Pd<sub>7</sub>Al<sub>13</sub> (space group Pm, no. 6) | r²SCAN | ΔH<sub>f</sub>: -0.68 eV per atom
Nb3Te2Br4 (space group P-1) | r2SCAN+D4 | ΔH<sub>f</sub>: -0.90 eV per atom
Ba<sub>2</sub>Th<sub>3</sub>O<sub>8</sub> (space group P-1, no. 2) | HSE | ΔH<sub>f</sub>: -3.50 eV per atom
Y<sub>2</sub>Hf<sub>2</sub>N<sub>3</sub> (space group C2/m, no. 12) | r²SCAN | ΔH<sub>f</sub>: -1.67 eV per atom
La2UO3Te2 (space group P4/nmm) | r²SCAN | ΔH<sub>f</sub>: -2.96 eV per atom
Y2UZrN5H (space group P1) | r²SCAN | ΔH<sub>f</sub>: -1.55 eV per atom
NbReO<sub>6</sub> (space group P-1, no. 2) | r2SCAN+rVV10 | ΔH<sub>f</sub>: -2.14 eV per atom
η-carbide-type Ti<sub>4</sub>Ir<sub>2</sub>O, nonmagnetic calculation | r²SCAN | ΔH<sub>f</sub>: -1.43 eV per atom
Rb<sub>2</sub>Ge<sub>2</sub>O<sub>3</sub> (space group I2<sub>1</sub>3, no. 199) | r²SCAN | ΔH<sub>f</sub>: -1.57 eV per atom
BaRh<sub>4</sub>Al<sub>4</sub> (space group P4/nmm, no. 129) | r2SCAN+rVV10 | ΔH<sub>f</sub>: -0.96 eV per atom
Lu<sub>2</sub>In<sub>4</sub>O<sub>9</sub> (space group P6<sub>3</sub>cm, no. 185) | r²SCAN | ΔH<sub>f</sub>: -2.46 eV per atom
CaMg<sub>4</sub>ZnN<sub>4</sub> (space group P6<sub>3</sub>/mmc, no. 194) | r²SCAN | ΔH<sub>f</sub>: -0.81 eV per atom